Simulation summary

(0001) β-germanium(IV) nitride surface, d<sub>slab</sub> = 7.7 Å by DFT-HSE06 -> IP 6.77 eV
(110) zinc blende gallium(III) phosphide surface (F-43m), d<sub>slab</sub> = 7.7 Å by revPBE (remark: doubtful: it includes the strain energy of another functional's geometry) -> surface formation energy 0.65 J/m^2; vs measured: surface energy = 1.9 J/m² (zinc-blende, (110) face)
hexagonal TaMoS<sub>4</sub> (tantalum molybdenum sulfide) (P-6m2), substitutional vanadium impurity at the tantalum site, 1/4 substitution by PBE+D3(BJ) -> length of lattice vector a 3.208 Å, unit-cell parameter c 11.98 Å, average of the 6 shortest interatomic distances from the doping site 2.381 Å, per-atom volume change ΔV/V<sub>0</sub> -1.442 %
rhombohedral Li<sub>2</sub>TaNbO<sub>6</sub> (lithium tantalum niobium oxide) (R3), neutral vacancy on the oxygen sublattice (V<sub>O</sub>) (site 1 of 2), supercell size: 40 atoms by DFT-PBE -> average outward relaxation of the first-neighbor shell around the defect 0.061 Å, largest atomic shift in the host crystal 0.149 Å
Na2Al2SiGe (P4mm), neutral Na-on-Ge antisite, 24-atom cell, from the pure elements by BLYP (remark: doubtful: it includes the strain energy of another functional's geometry) -> ΔE<sub>f</sub> 2.08 eV
hexagonal Cu-Cd-Sn compound Cu<sub>2</sub>CdSn (P-6m2) by DFT-PBE -> C<sub>13</sub> 58.95 GPa, C<sub>33</sub> 114.8 GPa, C<sub>44</sub> 23.48 GPa, Poisson's ratio (Hill) 0.412, speed of sound (longitudinal, polycrystalline) 3.432 km s⁻¹, aggregate shear-wave velocity V<sub>S</sub> 1.329 km s⁻¹
tetragonal La<sub>6</sub>In<sub>8</sub>GaGe (lanthanum indium gallium germanide) (I4/m) by optB88-vdW -> DOS within ~0.4 eV of E<sub>F</sub> 0.664 states/eV per atom, enthalpy of mixing ΔH<sub>mix</sub> from the I4/mcm end members La<sub>3</sub>In<sub>4</sub>Ge and La<sub>3</sub>In<sub>4</sub>Ga -8.520 meV per atom
B6P (R-3m), neutral B vacancy (next to 6 B), 28-atom cell, P-rich by RPBE (remark: doubtful: it includes the strain energy of another functional's geometry) -> ΔE<sub>f</sub> 4.48 eV
SrBiO2I (Cmcm), (100) surface, 8.8 Å film by DFT-PBE (remark: doubtful: it includes the strain energy of another functional's geometry) -> surface formation energy 0.95 J/m^2
rhombohedral ordered Ga<sub>0.5</sub>Al<sub>0.5</sub>N (R-3m) by DFT-HSE06 -> calculated maximum gap around the Fermi energy 3.446 eV, calculated HOMO-LUMO energy gap ΔE<sub>HL</sub> 3.446 eV
(100) tetragonal scandium orthotantalate surface (I-4m2), d<sub>slab</sub> = 3.9 Å by DFT (LDA) -> IP 7.64 eV
CrN (P-6m2), (11-20) surface, 9.4 Å film by DFT-PBE -> average nearest-neighbor distance 1.971 Å, slab thickness between the outermost nuclei 7.988 Å, shortest interatomic distance d<sub>min</sub> 1.889 Å